Calculated properties

* fcc Ir(111) / 7 atomic planes of N-terminated WC-type TaN(0001) / fcc Ir(111) junction, stack listed bottom to top, 16:13:16 surface unit cells, maximum strain 1.8%, twist between close-packed rows of successive crystals 14° then 14°, leads twinned: r2SCAN (remark: an idealized interface) areal Bader charge density of the bottom Ir 3.7 e/nm², net sheet charge density of the TaN (Bader partitioning) -7.3 e/nm², σ_Bader(Ir, top) 3.6 e/nm²